| crystal | symmetry | system | functional | remark | result |
|---|---|---|---|---|---|
| β-Si3N4(0001) with 6.0 NH2 and 6.0 NH per nm² | - | band of the antisymmetric C-H stretch of CH3 bonded to Si (4 modes per cell) at the reacting site after the step N-H* + SiMe3Cl → N-SiMe2Cl* + CH4, 1.5 nm² cell | r²SCAN+rVV10 | such values missed their lab check in r2SCAN+rVV10; the product may have lower forms | harmonic wavenumber (intensity-weighted mean) 3107 cm-1; anharmonic wavenumber (Morse estimate) 2980 cm-1; harmonic wavenumber with D in place of H 2299 cm-1 |
| Si(100)-(2×1), with one H on each dimer atom | - | band of the skeletal bend at CH bonded to two C and Ru (mixed with the antisymmetric Ru-C stretch of CH bonded to two C and Ru; 2 modes per cell) at the reacting site after the step Si-H* + RuCp2 → Si-Ru(C5H5)* + CpH, 1.2 nm² cell | rev-vdW-DF2 | the product may have lower forms | harmonic wavenumber (intensity-weighted mean) 566 cm-1 |
| low quartz (SiO2) | - | Mg_Si–B_Si center, charge -1, C1 symmetry, local vibrational mode: the 2nd highest of 4 | PBEsol at r²SCAN's lattice | its lab check passed, but had no case like this | harmonic wavenumber 1347 cm-1 |
| monoclinic HfO2 | - | H_i–Al_Hf center, charge -2, C1 symmetry, local vibrational mode: the 2nd highest of 3 | PBEsol at r²SCAN's lattice | - | harmonic wavenumber 1281 cm-1 |
| H-terminated 4H-SiC(11-20) (apart from the reaction site) | - | gain peak (mostly the Si-H stretch of SiH3 bonded to C; the lower in wavenumber of 2 such) in the infrared difference spectrum (after less before, reacting groups only, field normal to the surface, 20 cm-1 line width) of the step SiH4(g) → SiH3* + H* (at two bonded surface atoms (bare Si and bare C)), A_cell = 1.1 nm² | r²SCAN+rVV10 | the product may have lower forms | harmonic wavenumber 2187 cm-1 |
| α-Al2O3 | R-3c | vacancy of O next to interstitial H, charge -3, C1 symmetry, local vibrational mode: the 3rd highest of 3, a bend or wag of H across its bonds to Al and Al | RPBE at r²SCAN's lattice | - | harmonic wavenumber 972 cm-1 |
| diamond-cubic Ge | Fd-3m | Si on Ge's site next to Sn on Ge's site, at the measured lattice, charge 0, C3v symmetry, local vibrational mode: the highest of 2, 2-fold degenerate | DFT-PBEsol | - | harmonic wavenumber (64-site cell, one k-point) 388 cm-1 |
| clean GaN(0001)-2×2 with Ga adatoms | - | band of the bend of OH bonded to Ga (one mode per cell) at the reacting site after the step H2O(g) → OH* + H* (at an adatom and the nearest rest atom (bare Ga and bare Ga)), A_cell = 1.0 nm² | DFT-PBEsol | the product may have lower forms | harmonic wavenumber 840 cm-1 |